Computed values

orthorhombic Ti2CN (Pmm2) | GFN1-xTB (tight binding) | energy difference ΔE with respect to the Pmmm ordered configuration -6.085 meV atom⁻¹